Formula, Functional, Remark, "Formation energy (against CH4(g), SiH4(g), HF(g) and H2(g)) [eV]"
SiF2CH3 adsorbed on Ru/Si-terminated CsCl-type RuSi(110), rev-vdW-DF2, this method missed its lab check, -3.34